With B3LYP-D4/C-PCM, we obtain for the TS2 structure on the Si–O cleavage pathway of SiF₃-OSiH₃ (a molecular model of SiO₂) reacting with H₃PO₄ in water (4 further explicit waters, etchant at 1 mol/L, associative path; at this point: Si-O forms) a Si-O bond distance (bond to the leaving group) of 1.686 Å, a magnitude of the imaginary wavenumber of 56 cm^-1, a forming Si–O bond distance of 2.914 Å and a ∠(incoming group···central atom–leaving group) of 76 degrees.